{"formula": "Pt3O4", "sg": "Pm-3n, No. 223", "xc": "SOGGA", "formation energy per atom [eV/atom]": -0.49, "measured": "Pt3O4 (phase not stated): formation enthalpy -39 kcal/mol (298 K)"}
{"formula": "RhTeS2", "sg": "R-3m", "xc": "r²SCAN+D3(BJ)-ATM+SOC", "remark": "doubtful: it includes the strain energy of another functional's geometry", "formation energy per atom [eV/atom]": -0.42}
{"formula": "RuCoCu2", "sg": "P4/mmm, No. 123", "xc": "LDA", "remark": "doubtful: it includes the strain energy of another functional's geometry", "formation energy per atom [eV/atom]": 0.32}
{"formula": "ScNi2Al2", "sg": "P4/nmm, No. 129", "xc": "r2SCAN", "formation energy per atom [eV/atom]": -0.53}
{"formula": "PdSnSe3", "sg": "P21/m, No. 11", "xc": "r²SCAN+D3(BJ)", "formation energy per atom [eV/atom]": -0.36}
{"formula": "Pb3SeTe2", "sg": "P4/nmm, No. 129", "xc": "PBEsol", "formation energy per atom [eV/atom]": -0.41}
{"formula": "KIn2F7", "sg": "Cmmm, No. 65", "xc": "LDA", "remark": "doubtful: it includes the strain energy of another functional's geometry", "formation energy per atom [eV/atom]": -2.79}
{"formula": "Sr2YTaO6", "sg": "I4/m, No. 87", "xc": "HSE06", "formation energy per atom [eV/atom]": -3.32}
{"formula": "ZnIn2Se4", "sg": "P3m1, No. 156", "xc": "r²SCAN+rVV10", "formation energy per atom [eV/atom]": -0.67}
{"formula": "BaCaAg2SeTeF2", "sg": "Imm2, No. 44", "xc": "HSE06", "formation energy per atom [eV/atom]": -2.12}
{"formula": "ZrMo2SiC4", "sg": "P3m1", "xc": "PET-OMat-S (machine-learned potential)", "formation energy per atom [eV/atom]": 0.09}
{"formula": "Li2BrI", "sg": "I-42d, No. 122", "xc": "HSE06", "formation energy per atom [eV/atom]": -1.58}